Calculated properties

Crystal & Case & Method & Remark & Result \\
\hline
substitutional nitrogen impurity (N_O) in an amorphous oxide of Ga and Zn in the atomic ratio 1:2 & at an O site originally bonded to Ga at 1.86 Å, Ga at 1.87 Å, Zn at 2.00 Å, Fermi level at the conduction band minimum, against ½N2 and ½O2 & DD-PBE0 & a learned potential made the glass; not checked against measurements, and a related check on crystals missed; one site in one model & E$_{form}$, charge state +1 6.20 eV; E$_{form}$, charge state -1 2.77 eV \\
amorphous Ta2O5 with 4.7 OH per nm² & reaction SiMe3(NMe2) → SiC5H15N(H)* (in which the surface's O-H bond parts, with what it took from the surface in brackets; SiMe3(NMe2) = (dimethylamino)trimethylsilane), 1.27 nm² cell, gas at 10 Pa & transition-state theory on HSE06-D3(BJ)//r²SCAN+rVV10 & r2SCAN+rVV10 missed its lab check on sticking probabilities; no saddle was found; one patch of a glass that a learned potential made; the product can fall back, so it assumes a further step that takes 1 s; the slab has a lower form & log10 of the site-normalised net rate (s⁻¹) at 150 °C, parallel reactions not considered 2.7; log10 of the site-normalised net rate (s⁻¹) at 250 °C, parallel reactions not considered -0.6; log10 of the site-normalised net rate (s⁻¹) at 350 °C, parallel reactions not considered -2.8; log10 of the site-normalised net rate (s⁻¹) at 450 °C, parallel reactions not considered -4.4 \\
hexagonal lanthanum oxide & point defect Y$_{La}$, in its lowest form at each charge & r2SCAN meta-GGA & not checked against measurements & algebraically smallest eigenvalue of P$_{ij}$, the elastic dipole tensor, in the 0 charge state (positive if the crystal expands) -6.5 eV; intermediate eigenvalue of the elastic dipole tensor in charge state 0 (positive for lattice expansion) -6.5 eV; P$_{1}$ in the 0 charge state (elastic dipole principal values ordered P$_{1}$ ≥ P$_{2}$ ≥ P$_{3}$, positive for dilatation of the crystal) -4.4 eV \\
Mo(110) (clean surface) & tetrakis(dimethylamido)hafnium adsorbed on a full inhibitor layer of bis(dimethylamino)dimethylsilane (bound by SiMe2(NMe2)2 → SiC6H17N2* + ½ H2; 2.0 per nm²), 1.54 nm² cell & rev-vdW-DF2//r²SCAN+rVV10 & not checked against measurements & E$_{ads}$ of the molecule (negative = bound) -0.56 eV \\
pyridine adsorbed on amorphous SiO2 with 2.1 OSiMe3 and 2.1 OH per nm² & coverage 0.69 per nm², intact & r²SCAN+rVV10 & distant slab atoms move, so it may depend on the cell's size; one small patch, and a learned potential made the glass; the surface is metastable, as it has a lower form & length of the shortest O-H···N H-bond, measured from the surface H atom to the acceptor 1.64 Å \\
TiN(111) capped by 1 ML O in the next-layer N positions, with one in three O bearing H & reaction O-H* + MoO2Cl2 → O-MoOCl2(OH)*, 0.93 nm² cell, gas at 10 Pa & transition-state theory on rev-vdW-DF2//r²SCAN+rVV10 & this method missed its lab check on sticking probabilities; crowded by its periodic images; the adsorbed molecule is an ion; the product can fall back, so it assumes a further step that takes 1 s & log10 of the site-normalised net rate (s⁻¹) at 150 °C, parallel reactions not considered -1.4; log10 of the site-normalised net rate (s⁻¹) at 250 °C, parallel reactions not considered -3.7; log10 of the site-normalised net rate (s⁻¹) at 350 °C, parallel reactions not considered -5.3; log10 of the site-normalised net rate (s⁻¹) at 450 °C, parallel reactions not considered -6.4 \\
amorphous InGaZnO$_{4}$ with a low mass density of 5.24 g cm⁻³ & O atom (bonded to 1 In and 3 Zn at 1.92 to 2.38 Å), defect-free, quenched sample 3 & HSE06 on r²SCAN geometries & such values missed their lab check; a learned potential made the glass; the sign means little, as η is near 1 & nuclear quadrupole coupling constant C_Q of ¹⁷O -4.25 MHz \\
reaction IrCp(CO)2* → Ir(cyclo[CCHCHCHCH])(CO)2* + H* on Al/Ir-terminated IrAl(110) & - & harmonic transition-state theory on optB88-vdW//rev-vdW-DF2 & the same calculation in rev-vdW-DF2 missed its lab check on barriers & log10(k$_{f}$/s⁻¹) at 200 °C 5.5; log10(k$_{f}$/s⁻¹) at 300 °C 6.7; log10(k$_{f}$/s⁻¹) at 400 °C 7.6; log10 of the reverse rate constant in s⁻¹ at 300 °C, per site at unit coverages 2.5; log10 γ at 300 °C, γ = reaction probability per gas-surface collision 0.0 \\